Simulation summary

one adsorbed P atom on an Au(111) substrate by PBEsol (remark: the same calculation in r2SCAN+rVV10 missed its lab check on barriers) -> adatom migration barrier for hopping in the most favorable direction 0.383 eV
SiH4(ad) → SiH3(ad) + H(ad) on Ni/Si-terminated NiSi(111) precovered with CH2CHCH2 at 1.7 × 10¹⁴ cm⁻², supercell area of 1.16 nm² by optB88-vdW//rev-vdW-DF2 (remark: the same calculation in rev-vdW-DF2 missed its lab check on clean surfaces' barriers) -> reverse Ea relative to isolated adsorbed products 1.45 eV, Ea,app (from the gas-phase reactant) -0.05 eV
zircon (ZrSiO4), N_O–N_O complex, charge 0, atom: N with 1 N at 1.52 Å, 1 Si at 1.70 Å and 1 Zr at 2.07 Å, part of the defect by r2SCAN ΔSCF (remark: such values missed their lab check) -> N 1s XPS chemical shift vs. N on the O site (q = -1) 2.44 eV, initial-state component of the N 1s XPS chemical shift, referenced to nitrogen substituting for oxygen in the -1 charge state 2.27 eV, N 1s XPS shift due to final-state effects (referenced to nitrogen substituting for oxygen in the -1 charge state) 0.17 eV
ligand redistribution W(CH3)3Cl3(g) + Al(CH3)3(g) → W(CH3)4Cl2(g) + Al(CH3)2Cl(g) by transition-state theory with Eckart tunneling on PW6B95-D3(BJ)//ωB97X-D3(BJ) (remark: not checked against measurements; overstated, as the saddle lies below the reactants) -> decadic logarithm of the reaction rate constant in cm³ per molecule per second at 100 °C in the high-pressure limit -11.2, decadic logarithm of the reaction rate constant in cm³ per molecule per second at 200 °C in the high-pressure limit -12.2, decadic logarithm of the reaction rate constant in cm³ per molecule per second at 300 °C in the high-pressure limit -12.8, decadic logarithm of the reaction rate constant in cm³ per molecule per second at 400 °C in the high-pressure limit -13.3
amorphous In-Ga mixed oxide with a molar In-to-Ga ratio of 1:1, O atom (bonded to 2 In and 1 Ga at 1.82 to 2.11 Å), quenched structure 7, no defects by r2SCAN (remark: such values missed their lab check; a learned potential made the glass) -> oxygen-17 quadrupolar coupling C_Q 5.67 MHz, quadrupole asymmetry parameter η 0.47
third intermediate along the aqueous H3PO4 etching pathway of ZrO2, modeled as Zr-O bond cleavage in the Zr(OH)F2-OZr(OH)3 cluster, 3 further explicit waters, etchant at 1 mol/L, a path on which the metal first binds the new group; at this point: with the bond whole and a new group other than water on the metal by ωB97M-V/SMD//B3LYP-D4 -> bond order (Wiberg) of the Zr–O linkage to the departing fragment 0.48, charge of the central Zr in Knizia's intrinsic atomic orbital scheme 1.83 e, IAO charge on the leaving O -0.82 e
gas-phase oxygen atom transfer reaction RuCl4 + N2O → RuOCl4 + N2 by transition-state theory with Eckart tunneling on PW6B95-D3(BJ)//ωB97X-D3(BJ) (remark: the same calculation in ωB97M-V missed its lab check on rates; a ground state's spin is unsure; spin-contaminated; a far lower saddle may exist) -> decadic logarithm of the reaction rate constant in cm³ per molecule per second at 100 °C in the high-pressure limit -35.8, decadic logarithm of the reaction rate constant in cm³ per molecule per second at 200 °C in the high-pressure limit -30.9, decadic logarithm of the reaction rate constant in cm³ per molecule per second at 300 °C in the high-pressure limit -27.7, decadic logarithm of the reaction rate constant in cm³ per molecule per second at 400 °C in the high-pressure limit -25.4
the first intermediate in the aqueous cleavage of the In-N bond of In(OH)2(H2O)-NH2 (a cluster model of InN) by H3PO4, 3 further explicit waters, etchant at 1 mol/L, a path on which the metal first binds the new group; at this point: with the bond whole and a new group other than water on the metal by ωB97M-V/SMD//B3LYP-D4 -> bond order (Wiberg) of the In–N linkage to the departing fragment 0.35, charge of the central In in Knizia's intrinsic atomic orbital scheme 1.57 e, IAO charge on the leaving N -0.81 e
gas-phase dissociative ionization e⁻ + Rh(allyl)(CO)2 → Rh(allyl)(CO)⁺ + CO + 2 e⁻ by CCSD(T)//ωB97X-D3(BJ) (remark: not checked against measurements) -> thermochemical threshold at 0 K 9.40 eV
bixbyite Sc2O3, Au_i by r2SCAN (remark: this charge state isn't settled) -> Bader charge of the Au atom in charge state +3 1.03 e
H_i in a-Sn-Zn-O (Sn:Zn = 1:1), S6 (155-atom structural model) by HSE06 (relaxed in HSE06) + transition-state theory with r2SCAN prefactors (remark: a learned potential made the glass; the activation energy is too high, to judge by measurements on In-Ga-Zn oxides) -> Ea from an Arrhenius fit of the defect diffusivity over 100–400 °C, charge state +1 1.13 eV, log10 of the diffusion prefactor in cm²/s (charge +1, 100 to 400 °C) -1.2
(001)-oriented polar orthorhombic Hf0.5Zr0.5O2 (space group Pca2_1) between short-circuited (110)-oriented tungsten electrodes, 8-cation-layer ordered-alloy film, bcc-W electrodes strained to the film lattice, monodomain, sharp interfaces, P relative to cubic fluorite, topmost cation layer fully substituted with Sc, 1/2 O vacancies at the top interface per cation in that layer, P pointing toward the top electrode by r2SCAN+rVV10 (remark: the same calculation in HSE06 missed its lab check; the film became distorted at an interface) -> φBn at the interface where P points from the electrode into the film 1.40 eV, electron SBH at the interface on the head side of the polarization vector 0.79 eV, p-type SBH (polarization away from the interface) 3.20 eV, hole Schottky barrier height with polarization pointing toward the interface 3.81 eV
ligand redistribution SiH(CH2CH3)(CH3)2(g) + Zn(C2H5)2(g) → SiH(CH2CH3)2(CH3)(g) + Zn(C2H5)(CH3)(g) by ωB97X-D3(BJ) -> ΔrS(298 K, 1 bar) -0.5 J/(mol K), vibrational zero-point term in ΔrH -0.4 kJ mol⁻¹
OH_ad on the CoAl(110) facet terminated by both Al and Co and already bearing O adatoms at an areal density of 13.2 nm⁻², supercell area of 0.91 nm² by RPBE//rev-vdW-DF2 (remark: the same calculation in rev-vdW-DF2 missed its lab check on clean surfaces; the surface itself rearranges; the layer rearranges into a higher form than its reference, and a lower one may exist; an adsorbed state may be short-lived; may include a further rebuilding of the surface) -> energy of formation from H2O(g) and H2(g) -1.09 eV, change in E_ads with respect to the pristine surface (positive = less strongly bound) -0.79 eV
NO/wz-ZnO(10-10) (clean), molecularly adsorbed at 0.75 per nm² by r2SCAN+rVV10 -> q_ads (Bader, net) -0.05 e, vacuum level shift ΔE_vac due to adsorption -0.15 eV, magnitude of the net Hirshfeld spin moment on the adsorbate 0.90 Bohr magnetons
adsorbate-free anatase TiO2(101), ordered monolayer of the phosphonic acid C11H23O3P (R-PO(OH)2 → RPO3H* + H*, R = undec-10-enyl, H* on a surface anion), 2.58 molecules per square nanometre, with 1 in the computational cell by rev-vdW-DF2 (remark: this kind of calculation missed its lab check; such tilts were far too large) -> tilt angle of the tails relative to the surface normal 64 degrees